Simulation summary

Within LAK on r2SCAN geometries, a Ga atom (bonded to 4 O; 3.31 Å from the defect) at interstitial H (charge -1; as H on metal; nearest metals Ga at 1.8 Å, In at 2.1 Å, In at 2.3 Å, In at 3.0 Å and Ga at 3.3 Å) in amorphous In-Ga mixed oxide with a molar In-to-Ga ratio of 1:1 (remark: such values missed their lab check; a learned potential made the glass; usually not the lowest form at this charge) is found to have a ⁷¹Ga QCC (C_Q) of 17.8 MHz.
Within DFT (r2SCAN), an O atom (bonded to 1 In, 1 Ga and 1 Zn; 2.72 Å from the defect) at an O vacancy with one H 3.0 Å away (charge -1; as H on metal; the missing O was bonded to 1 In and 2 Zn; the metals nearest to the vacant site are In at 1.5 Å, Zn at 1.7 Å, Zn at 2.6 Å, Ga at 3.1 Å and Zn at 3.1 Å) in amorphous In-Ga-Zn oxide (In:Ga:Zn = 1:1:4) (remark: not checked against measurements; a learned potential made the glass; metals trap two of the electrons, and in HSE06 such forms are almost never as stable as charge +1; without the cell's charged background, about 0.2 eV higher per unit of positive charge; with the core hole its sign may differ) is found to have an O 1s binding energy shift in the initial-state approximation, relative to the O mean in the pristine film of -0.34 eV and an initial-state O 1s core-level binding energy shift relative to the same atom in the defect-free structure of -0.18 eV.
An O atom (bonded to 2 In and 1 Zn; 2.92 Å from the defect) at an O vacancy holding two H (charge 0; as two H on metals; the missing O was bonded to 2 In and 1 Zn; nearest metals Zn at 1.9 Å, In at 2.2 Å, In at 2.4 Å, Zn at 3.2 Å and In at 3.4 Å) in amorphous In-Zn mixed oxide with a molar In-to-Zn ratio of 5:1 was studied in DFT (r2SCAN) (remark: not checked against measurements; a learned potential made the glass; the structure isn't a minimum in HSE06; with the core hole its sign may differ), where its O 1s binding energy shift in the initial-state approximation, relative to the O mean in the pristine film equals -0.24 eV and its initial-state O 1s core-level binding energy shift relative to the same atom in the defect-free structure equals -0.05 eV.
The H-O pair (interstitial H and interstitial O) in Co in Fm-3m (108-site supercell, 3.56 Å apart, sharing 1 host neighbour, H beside 6 Co, O beside 6 Co) was studied in DFT (r2SCAN), where its local magnetic moment on H equals 0.02 Bohr magnetons and its local magnetic moment on O equals 0.16 Bohr magnetons.
Within DFT-PBEsol, Ti-site co-substituted CaTiO3 perovskite (1 Ga + 1 Ta, 8-f.u. cell) (lowest arrangement found, stress-free, space group P1, pseudocubic axes a ≤ b ≤ c, single domain at 0 K and fixed strain) (remark: the same calculation in r2SCAN+rVV10 missed its lab check; seems to include a switch that may be irreversible; the cell is polar, so this may be a frozen ferroelectric's response; r2SCAN+rVV10 overestimates undoped CaTiO3's permittivity) is found to have a b-axis large-signal dielectric constant κ for a ±1 MV/cm field swing of 162, a polarization change ΔP along b under a field of 1 MV/cm applied in the stiffer sense of 11.24 μC/cm², a b-axis energy storage density (ESD) at 1 MV/cm in the stiffer sense of 4.02 J/cm³, a ΔPb from 0 to 1 MV/cm (E ∥ b, softer sense) of 17.18 μC/cm² and a b-axis energy storage density (ESD) at 1 MV/cm in the softer sense of 3.18 J/cm³.
the aqueous oxidation of the Si-H bond of SiH2(CH3)-H (a cluster model of hydrogen-rich SiC or SiCO) by H2O2 (3 further explicit waters, etchant at 1 mol/L, one-step oxidation) was studied in r2SCAN-D4/SMD//B3LYP-D4 (remark: this method missed its lab check; the change with temperature is unreliable), where its log10 of the Eyring rate constant per bond (s⁻¹) at 80 °C and 1 M etchant equals -4.0.
Within PBEsol + Landauer transport, Ni at the (10-13)[1-210] symmetric tilt grain boundary in hcp Ru (substituting for Ru, 2.25 solute atoms per nm²) (remark: the same calculation in r2SCAN missed its lab check on pure metals' clean boundaries; may not be converged) is found to have an impurity-induced excess boundary resistance (resistance × area) of 0.046 fΩ m², a RA of 0.366 fΩ m², an average reflection probability R of 39.0 % and a Landauer G/A of 1.066 ×10¹⁵ S/m².
Within DFT (r2SCAN), a Zn atom (bonded to 4 O; 3.27 Å from the defect) at an O vacancy (charge +2; the missing O was bonded to 4 Zn; nearest metals Zn at 1.8 Å, Zn at 1.9 Å, Zn at 2.0 Å, Zn at 2.1 Å and Zn at 3.0 Å) in amorphous In-Zn mixed oxide with a molar In-to-Zn ratio of 1:3 (remark: not checked against measurements; a learned potential made the glass; without the cell's charged background, about 0.2 eV higher per unit of positive charge; with the core hole its sign may differ) is found to have a Zn 1s binding energy shift in the initial-state approximation, relative to the Zn mean in the pristine film of 0.22 eV and an initial-state Zn 1s core-level binding energy shift relative to the same atom in the defect-free structure of 0.17 eV.
A Zn atom (bonded to 3 O; to 4 O without the defect; 2.46 Å from the defect) at an O vacancy holding one H (charge +1; as H on metal; the missing O was bonded to 2 Ga and 2 Zn; nearest metals Ga at 1.7 Å, Ga at 2.2 Å, Zn at 2.5 Å, Zn at 2.5 Å and Zn at 2.9 Å) in amorphous Ga-Zn mixed oxide with a molar Ga-to-Zn ratio of 2:1 was studied in DFT (r2SCAN) (remark: not checked against measurements; a learned potential made the glass; without the cell's charged background, about 0.2 eV higher per unit of positive charge; with the core hole its sign may differ), where its Zn 1s binding energy shift in the initial-state approximation, relative to the Zn mean in the pristine film equals 0.52 eV and its initial-state Zn 1s core-level binding energy shift relative to the same atom in the defect-free structure equals 0.57 eV.
Hf on Rh's site at the 1/2⟨110⟩ edge dislocation in Rh in Fm-3m (Burgers vector 1/2⟨110⟩, line along ⟨112⟩, glide plane (111), one defect per 9.3 Å of line) was studied in DFT-PBEsol, where its dNN(Hf) in the bulk equals 2.70 Å and its Löwdin partial charge of Hf in bulk material equals 0.06 e.
Within HSE06 on r2SCAN geometries, an In atom (bonded to 6 O; 3.69 Å from the defect) at an O vacancy with one H 2.6 Å away (charge -1; as H on metal; the missing O was bonded to 1 In, 1 Ga and 1 Zn; the metals nearest to the vacant site are In at 1.5 Å, Ga at 1.6 Å, Ga at 2.6 Å, Ga at 3.5 Å and Ga at 3.6 Å) in am-InGaZnO4 (remark: such values missed their lab check, which had only other elements; a learned potential made the glass; the structure isn't a minimum in HSE06; metals trap two of the electrons, and in HSE06 such forms are almost never as stable as charge +1) is found to have a C_Q(¹¹⁵In) of -113 MHz.
Within LAK on r2SCAN geometries, an O atom (bonded to 2 In, 1 Ga and 1 Zn; to 2 In and 1 Ga without the defect; 3.84 Å from the defect) at interstitial H (charge +1; as a hydroxyl; nearest metals Zn at 2.4 Å, In at 2.5 Å, Zn at 2.5 Å, Ga at 2.6 Å and Zn at 2.7 Å) in amorphous In-Ga-Zn oxide (In:Ga:Zn = 3:2:1) (remark: such values missed their lab check; a learned potential made the glass) is found to have a ¹⁷O NMR quadrupolar coupling parameter C_Q of -1.43 MHz.
Within r2SCAN+rVV10, an unsupported 6-cation-layer HfO2 (111) slab cleaved from the monoclinic P21/c phase (bare, doped with 2 Al for Hf and 1 O vacancy per 49 Å² cell, dopants in the middle layers) (remark: not checked against measurements) is found to have an average ECN of Al of 4.9, an average Al bond length of 1.883 Å, a ⟨q_Bader⟩ of Al of 2.51 e, an Al–Al nearest-neighbour separation of 2.88 Å, a nearest oxygen vacancy–aluminum distance of 2.29 Å and an average change in host bond vectors far from the dopant sites of 0.04 Å.
Within rev-vdW-DF2, the band of the bend of OH bonded to Hf and Si (one mode per cell) at the reacting site after the step O-H* + Hf(NEt2)4 → O-Hf(NEt2)3* + HNEt2 on OH-terminated α-cristobalite SiO2(101) with 4.9 single Si-OH groups per nm² (1.6 nm² cell) (remark: such values missed their lab check in r2SCAN+rVV10; the product may have lower forms) is found to have a harmonic frequency ω of 892 cm⁻¹.
Within DD-RSH-CAM, silicon at an interstitial site in Al7BN8 in Cm (an ordered alloy) (remark: a lower state may be missing; a charge may not be stable; the carriers may be the host's own; not converged with the cell's size; this method missed its lab check) is found to have a (2-/3-) charge transition level above the VBM of 5.87 eV and a (2-/3-) charge transition level below the CBM of 0.03 eV.
The etch step (*Ge)(*GeH)2Ge(NH2) + HCl(g) → (*Ge)(*GeH)GeCl(NH2) + *GeH2 (HCl breaking the Ge-Ge chain bond) on Ge(110), with one H on each top Ge atom (1.36 nm² cell) was studied in transition-state theory on r2SCAN+rVV10 (remark: this method missed its lab check on barriers; a higher saddle may lie on the way), where its log10 of the rate of passage through the TS in s⁻¹ per free site from the gas-phase reactant at 1 Torr and 25 °C equals -19.8, its log10 of the rate of passage through the TS in s⁻¹ per free site from the gas-phase reactant at 1 Torr and 250 °C equals -10.2 and its log10 of the rate of passage through the TS in s⁻¹ per free site from the gas-phase reactant at 1 Torr and 600 °C equals -4.9.
An O atom (bonded to 4 Ga; 3.86 Å from the defect) at interstitial H (charge -1; as a hydroxyl; nearest metals Ga at 2.2 Å, In at 2.6 Å, Ga at 2.8 Å, Ga at 2.8 Å and Ga at 3.1 Å) in amorphous In-Ga mixed oxide with a molar In-to-Ga ratio of 1:5 was studied in DFT (r2SCAN) (remark: not checked against measurements; a learned potential made the glass; metals trap two of the electrons, and in HSE06 such forms are almost never as stable as charge +1; includes a lasting rearrangement of the glass; without the cell's charged background, about 0.2 eV higher per unit of positive charge; with the core hole its sign may differ), where its O 1s binding energy shift in the initial-state approximation, relative to the O mean in the pristine film equals -0.06 eV and its initial-state O 1s core-level binding energy shift relative to the same atom in the defect-free structure equals -0.03 eV.
Within DFT (r2SCAN), vacancy-assisted platinum migration in MoC in P-6m2 (on C's site, paired with a vacancy of C) (remark: not checked against measurements; the host rearranges differently round the pair and the lone vacancy) is found to have a binding energy of the solute–vacancy pair (positive values mean binding) of 1.05 eV.
Within r2SCAN with semicore states, an In atom (bonded to 5 O at 2.04 to 2.34 Å) in amorphous In-Zn mixed oxide with a molar In-to-Zn ratio of 1:1 (defect-free, quenched sample 7) (remark: such values missed their lab check, which had only other elements; a learned potential made the glass) is found to have a C_Q(¹¹⁵In) of -378 MHz.
A Ga atom (bonded to 4 O at 1.81 to 1.92 Å) in amorphous Ga-Zn oxide (Ga:Zn = 5:1) (defect-free, quenched sample 5) was studied in r2SCAN with semicore states (remark: such values missed their lab check; a learned potential made the glass), where its ⁷¹Ga QCC (C_Q) equals 19.1 MHz.
Within RPBE on r2SCAN geometries, vacancy-assisted calcium migration in IrSi in Pnma (on Si's site, paired with a vacancy of Si, axes b < a < c) (remark: not checked against measurements; the whole cell distorts, so it may depend on the cell's size; an upper bound; activation energies built on it missed their lab check) is found to have a migration barrier Em (∥ [010]) of 1.98 eV, an upper bound on Em for in-plane migration in (100) of 2.60 eV, an upper bound on the barrier to 3D long-range migration, Em of 2.60 eV and a highest saddle-point energy for solute jumps, relative to the most stable solute–vacancy pair of 0.71 eV.
Within r2SCAN+rVV10, the etch step *RuCl + *Cl → RuCl2(g) (the Ru is an adatom, and takes Cl from the terrace) on RuAl(110) with 1.0 Cl per square nanometre adsorbed on its terrace (1.00 nm² cell) (remark: not checked against measurements; its electronic state is in doubt; r2SCAN+rVV10's magnetism here may be an artefact; the open-shell product is less sure) is found to have an overall reaction energy to the desorbed products of 4.82 eV and an E_des of the gaseous product of 4.50 eV.
Within rev-vdW-DF2, Cl abstraction from adsorbed SiCl3N(C(CH3)(NCH3))(CH3), giving SiCl2N(C(CH3)(NCH3))(CH3)* and Cl*, on Sc/Si-terminated ScSi(010) (axes c < a < b) (remark: this method missed its lab check; no saddle, as the path falls straight to the products; a reactant or product has no intact minimum) is found to have an apparent barrier along the proposed path, referenced to the gas-phase reactant of -1.87 eV.
Within HISS, the zinc vacancy complexed with oxygen-site nitrogen in ZnO (net spin 1 μB at charge 0 and 2 μB at charge -1, in a metastable form at charge 0) (remark: one charge is never the lowest (negative U); may be a broken-symmetry spin state; such values missed their lab check) is found to have a classical (Franck-Condon) emission energy for radiative electron capture at charge 0 of 1.12 eV, a vertical electron photoionization energy of the defect in charge state -1 of 3.12 eV, a vertical emission energy for radiative capture of a hole by the defect in charge state -1 of 0.34 eV and a vertical photoionization energy for hole emission from charge state 0 of 2.34 eV.
Within RPBE//rev-vdW-DF2, the reaction SiH3N(CH3)2* → N(CH3)2* + SiH3* on Si-terminated tetragonal WSi2(112) precovered with 9.6 CO per nm² (1.24 nm² cell) (remark: the layer has a lower arrangement that the search missed; the surface itself rearranges; counts from the reactant's rearranged layer; the top may be too high, as its layer is in a higher form than the reactant's; the search may have missed a lower arrangement of the layer; may include a further rebuilding of the surface; the layer is metastable) is found to have a transition-state energy relative to the gas-phase reactant of 1.91 eV.
Within DFT (r2SCAN), an O atom (bonded to 4 In; 2.98 Å from the defect) at an O vacancy (charge +2; the missing O was bonded to 1 In and 2 Ga; nearest metals Ga at 2.0 Å, In at 2.0 Å, Ga at 3.0 Å, Ga at 3.1 Å and Ga at 3.5 Å) in amorphous 2:3:1 indium-gallium-zinc oxide (remark: such values missed their lab check; a learned potential made the glass; the sign means little, as η is near 1) is found to have a ¹⁷O NMR quadrupolar coupling parameter C_Q of 2.85 MHz and a quadrupole asymmetry parameter η of 0.99.
an O vacancy with added NH near the interface of amorphous SiO2 on amorphous InGaZnO4 (1.3 Å into the amorphous InGaZnO4 from interface 1) was studied in hybrid DFT (HSE06) (remark: one site in one model; a lower structure may be missing; the passivant doesn't stay bonded at the defect; the defect moves or rebonds away from this site; an unsure charge correction; not checked against measurements), where its passivation reaction energy (negative if exothermic) exchanging atoms with N2 molecules and H2 molecules, Fermi level at mid-gap of amorphous InGaZnO4 equals 0.82 eV and its passivation reaction energy ΔE (reactant NH3, product H2, negative if exothermic), EF at amorphous InGaZnO4 midgap equals 1.94 eV.
Within harmonic transition-state theory on r2SCAN+rVV10//rev-vdW-DF2, SiF3(a) → SiF2(a) + F(a) on CoSi2(110)-Co/Si (remark: the same calculation in rev-vdW-DF2 missed its lab check on barriers) is found to have a base-10 logarithm of the forward reaction rate constant in s⁻¹ at 200 °C of 7.1, a base-10 logarithm of the forward reaction rate constant in s⁻¹ at 300 °C of 8.1, a base-10 logarithm of the forward reaction rate constant in s⁻¹ at 400 °C of 8.8 and a log10 kb (s⁻¹ per site, unit coverages) at 300 °C of 11.4.
An ordered monolayer of the phosphonic acid C2H7O3P (R-PO(OH)2 → RPO3H* + ½ H2, R = ethyl) on clean Pt(111) (5 molecules per nm², 1 per cell) was studied in optB88-vdW on rev-vdW-DF2 geometries (remark: not checked against measurements; includes a rearrangement of the surface), where its reaction energy per molecule relative to the uncoated surface and gas-phase molecules (negative = favorable) equals -1.11 eV.
antipolar orthorhombic (Pbca) HfO2 with S on 3.12% of the anion sites (stress-free, Hf32O62S2 cell) was studied in r2SCAN+rVV10, where its average volume per cation equals 33.48 Å3.
Within optB86b-vdW on r2SCAN geometries, chromium hopping between interstitial positions in HfN in Fm-3m (remark: not checked against measurements) is found to have a 3D migration barrier of 0.92 eV and a solution energy at the highest saddle point, relative to bulk Cr of 8.96 eV.
Within r2SCAN on r2SCAN+rVV10 geometries, the reaction Si-CH3 + CH3OH → Si-OCH3 + CH4 of one molecule with one Si-CH3 bond in porous organosilicate glass (SiCOH) with two methyl groups to three Si (modelled as Si27C18O45H54) (at one 1.84 Å bond picked for a low transition state, with the attacked Si bonded to 3 O and 1 C, and the leaving C to 3 H and 1 Si at angles of 111°, 111° and 112° to the bond) (remark: not checked against measurements; the glass is a bond-switching model) is found to have an initial-state energy (molecule next to the bond) referenced to the free gas and the bare glass of -0.35 eV.